Computed values

amorphous InGaZnO4 (cooled at 3 K/ps), O atom (bonded to 1 In, 1 Ga and 1 Zn; 3.80 Å from the defect) at an O vacancy holding two H (charge 0; as two H on metals; the missing O was bonded to 2 In and 1 Zn; nearest metals In at 2.0 Å, In at 2.1 Å, Zn at 2.2 Å, Ga at 2.9 Å and Zn at 3.3 Å) by DFT (r2SCAN) (remark: such values missed their lab check; a learned potential made the glass) => quadrupole coupling C_Q of ¹⁷O 4.52 MHz, field-gradient asymmetry η 0.46